First-principles data

formula; symmetry; system; method; remark; result
Pd2In3; P-3m1, #164; calcium on the indium site (11-fold site), substitution level 1/18; DFT-r2SCAN; -; density of states within about 0.4 eV of the Fermi energy 0.289 states/eV per atom
enargite-type Cu3SbS4; -; chromium on the copper site (site 1 of 2), substitution level 1/12; DFT-r2SCAN; -; substitutional energy 0.0 eV
U2O2Te; I4/mmm; (101) surface, 3.7 Å film; DFT-r2SCAN; doubtful: it includes the strain energy of another functional's geometry; specific surface energy 0.9 J/m²
Pd6Cu2Ge (10-10); P-62m, #189; 18.8 Å thin film; r2SCAN+D3(BJ)+SOC; doubtful: it includes the strain energy of another functional's geometry; specific surface energy 2.0 J/m²
Ge5S2SeTe2; P1, #1; neutral germanium-on-selenium antisite defect, vs. pure elements, 50 atoms/cell; DFT (LDA); doubtful: it includes the strain energy of another functional's geometry; energy of formation 1.4 eV
Sc2PdZn5; P2_1/m, #11; neutral palladium monovacancy, supercell size: 32 atoms; DFT-PBEsol; -; density of states within about 0.4 eV of the Fermi energy 0.468 states/eV per atom
MoSSe; P3m1; -; r2SCAN+D3(BJ); -; "a 3.236 angstrom; length of lattice vector c 18.95 angstrom"
TiPdSi (110); Pnma, #62; 9.7 Å thin film; EV93; -; E_vac − EF 3.6 eV
In6GaPAs6; Cm, #8; tin on the arsenic site (site 2 of 6), substitution level 1/18; DFT-r2SCAN; doubtful: the moment doesn't fit the electron count, so bands are partly filled on this k-mesh; "cell spin magnetic moment 0.556 Bohr magnetons; highest spin moment of any atom 0.080 Bohr magnetons"
Zn4SSe3; P3m1; (11-20) surface, 9.8 Å film; r2SCAN+D3(BJ)-ATM; -; E_vac − E_VBM 6.1 eV
HfNbSeTe3; Pm; neutral Nb-on-Te antisite (site 2 of 3), 24-atom cell; r2SCAN+rVV10; -; density of states within about 0.4 eV of the Fermi energy 0.433 states/eV per atom
Mg6Cd15Sb2Te19; Cm, #8; closely spaced dopants; DFT (LDA); doubtful: it includes the strain energy of another functional's geometry; pair interaction energy (negative = attractive) -0.548 eV